Calculations on an added Mg atom in a-GeO2 (q = +2, cell-to-cell mean) with DD-PBE0 on r²SCAN geometries (remark: not checked against measurements; a learned potential made the glass) yield a barrier to diffuse 10 Å from its lowest-energy site of 1.58 eV. With r2SCAN, we obtain for an added Cu atom in a-GeS2 (q = +1, cell-to-cell mean) (remark: not checked against measurements; a learned potential made the glass; the guest binds to a flaw of the glass in some cells) a barrier to diffuse 10 Å from its lowest-energy site of 0.74 eV. With PBEsol on r²SCAN geometries, we obtain for an added Na atom in a-InGaZnO4 (q = +1, cell-to-cell mean) (remark: not checked against measurements; a learned potential made the glass) a barrier to diffuse 10 Å from its lowest-energy site of 1.89 eV. Calculations on an extra Cu atom in amorphous fluorosilicate glass (SiOF) with 7% F (q = +1, cell-to-cell mean) with r2SCAN (remark: not checked against measurements; the glass is a bond-switching model) yield a barrier to diffuse 10 Å from its lowest-energy site of 0.63 eV. With HSE06 on r²SCAN geometries, we obtain for an additional Pb atom in porous low-k organosilicate (SiCOH) containing two CH3 groups for every three Si (q = +1, cell-to-cell mean) (remark: not checked against measurements; the glass is a bond-switching model; a saddle is unconfirmed) a barrier to diffuse 10 Å from its lowest-energy site of 0.76 eV. With HSE06 on r²SCAN geometries, we obtain for an extra Al atom in OSG (SiCOH) with a CH3:Si ratio of 1:3 (q = 0, cell-to-cell mean) (remark: not checked against measurements; the glass is a bond-switching model; a lower path may be missing) a barrier to diffuse 10 Å from its lowest-energy site of 2.34 eV. Calculations on an extra Mo atom in OSG (SiCOH) with a CH3:Si ratio of 1:3 (q = 0, cell-to-cell mean) with r²SCAN+rVV10 on r²SCAN geometries (remark: not checked against measurements; the glass is a bond-switching model; a saddle is unconfirmed; a lower path may be missing) yield a barrier to diffuse 10 Å from its lowest-energy site of 2.34 eV. Calculations on interstitial Li in a-SiN:H with 20 at.% H (q = +1, cell-to-cell mean) with DD-PBE0 on r²SCAN geometries (remark: not checked against measurements; the glass is a bond-switching model) yield a barrier to diffuse 10 Å from its lowest-energy site of 1.15 eV. Calculations on an added Mo atom in a-Ga2O3 (q = +4, cell-to-cell mean) with HSE06 on r²SCAN geometries (remark: not checked against measurements; a learned potential made the glass; a saddle is unconfirmed; a lower path may be missing) yield a barrier to diffuse 10 Å from its lowest-energy site of 5.25 eV. Calculations on one additional Cu atom in an amorphous SiOₓ network with x = 1.75 (q = 0, cell-to-cell mean) with HSE06 on r²SCAN geometries (remark: not checked against measurements; the glass is a bond-switching model) yield a barrier to diffuse 10 Å from its lowest-energy site of 0.66 eV. Calculations on an added Ru atom in a-Ta2O5 (q = 0, cell-to-cell mean) with PBEsol on r²SCAN geometries (remark: not checked against measurements; a learned potential made the glass) yield a barrier to diffuse 10 Å from its lowest-energy site of 2.28 eV. With r²SCAN+rVV10 on r²SCAN geometries, we obtain for an added Li atom in a-WO3 (q = +1, cell-to-cell mean) (remark: not checked against measurements; a learned potential made the glass) a barrier to diffuse 10 Å from its lowest-energy site of 0.85 eV. Calculations on an extra Mg atom in porous organosilicate glass (SiCOH) with two methyl groups to three Si (charge +2, mean over cells) with DD-PBE0 on r²SCAN geometries (remark: not checked against measurements; the glass is a bond-switching model) yield a barrier to diffuse 10 Å from its lowest-energy site of 1.98 eV. Calculations on an added Y atom in a-InGaZnO4 (q = +3, cell-to-cell mean) with PBEsol on r²SCAN geometries (remark: not checked against measurements; a learned potential made the glass) yield a barrier to diffuse 10 Å from its lowest-energy site of 3.36 eV. With PBEsol on r²SCAN geometries, we obtain for an added Li atom in a-In2O3 (q = +1, cell-to-cell mean) (remark: not checked against measurements; a learned potential made the glass) a barrier to diffuse 10 Å from its lowest-energy site of 1.34 eV. Calculations on an extra Ru atom in hydrogenated amorphous silicon carbide (SiC:H) with 42% H (q = 0, cell-to-cell mean) with r2SCAN (remark: not checked against measurements; the glass is a bond-switching model) yield a barrier to diffuse 10 Å from its lowest-energy site of 3.84 eV. Calculations on Mo interstitial in amorphous SiOCN with an H content of 11% (q = 0, cell-to-cell mean) with PBEsol on r²SCAN geometries (remark: not checked against measurements; the glass is a bond-switching model; a lower path may be missing; an electronic state is unsure) yield a barrier to diffuse 10 Å from its lowest-energy site of 2.59 eV. Calculations on an extra Cu atom in amorphous SiOCN with 11% H (charge 0, mean over cells) with DD-PBE0 on r²SCAN geometries (remark: not checked against measurements; the glass is a bond-switching model) yield a barrier to diffuse 10 Å from its lowest-energy site of 1.67 eV. With r2SCAN, we obtain for an extra Sr atom in amorphous InGaZnO4 (charge +2, mean over cells) (remark: not checked against measurements; a learned potential made the glass) a barrier to diffuse 10 Å from its lowest-energy site of 3.26 eV. With PBEsol on r²SCAN geometries, we obtain for an added Na atom in a-Zr2Al2O7 (q = +1, cell-to-cell mean) (remark: not checked against measurements; a learned potential made the glass) a barrier to diffuse 10 Å from its lowest-energy site of 2.18 eV.